Computed values

tetragonal In(110) on cubic Li3Sb(111) / r2SCAN+rVV10 with HSE06 band edges (remark: this method failed a lab check: a barrier's change between two metals on one substrate) / n-type Schottky barrier height 0.618 eV / p-type Schottky barrier height 0.410 eV
rhombohedral CaSnO3(01-12)/cubic BN(100) heterojunction / r2SCAN+rVV10 with HSE06 band edges / band offset VBM(CaSnO3) − VBM(BN) -2.76 eV / band offset CBM(CaSnO3) − CBM(BN) -3.74 eV
SnHf2O6 [No. 136] / r2SCAN / E_f -3.11 eV/atom
tetragonal Nb3Si(100) grown on cubic Li3Sb(100) / r2SCAN+rVV10 / shortest nearest-neighbor distance across the interface 2.39 Å / interface dipole barrier 1.60 eV
P-62m Pd2Si(0001) on P-3m1 PtSe2(0001) / r2SCAN+rVV10 / work of separation 1.32 J/m2 / shortest nearest-neighbor distance across the interface 2.50 Å / CPD -0.422 eV
cubic K2S(110) grown on tetragonal AuBr(001) / r2SCAN+rVV10 / work of separation 0.249 J/m2 / shortest nearest-neighbor distance across the interface 3.11 Å / interface dipole barrier -0.915 eV
Hf6BTe2 [No. 189] / r2SCAN / density 12.57 g/cm^3 / E_coh 5.89 eV/atom / density of states at the Fermi level 0.655 per eV per atom
TiO2(100) (P42/mnm)/rhombohedral Ca2AsI(10-14) heterojunction / r2SCAN+rVV10 with HSE06 band edges / band offset VBM(TiO2) − VBM(Ca2AsI) -2.46 eV / band offset CBM(TiO2) − CBM(Ca2AsI) -1.19 eV
Ga0.625In0.375As/In0.4375Al0.4375Ga0.125As heterojunction (substrate: Ga0.625In0.375As(001)) / HSE06 + SOC / band offset CBM(In0.4375Al0.4375Ga0.125As) − CBM(In0.375Ga0.625As) 0.414 eV / band offset VBM(In0.375Ga0.625As) − VBM(In0.4375Al0.4375Ga0.125As) 0.217 eV / calculated bandgap of Ga0.625In0.375As 0.743 eV / calculated bandgap of In0.4375Al0.4375Ga0.125As 1.37 eV
trigonal SiTe2(0001) on hexagonal BN(0001) / r2SCAN+rVV10 with HSE06 band edges (remark: this method failed a lab check: a barrier's change between two metals on one substrate) / n-type Schottky barrier height 3.79 eV / p-type Schottky barrier height 1.72 eV
P63/mcm Ti5Si3(0001) on P63/m Si3N4(0001) / r2SCAN+rVV10 (remark: this method failed a lab check: work of separation) / work of separation 3.84 J/m2
cubic Al(111) grown on cubic BAs(110) / r2SCAN+rVV10 / shortest nearest-neighbor distance across the interface 2.24 Å / interface dipole barrier -0.939 eV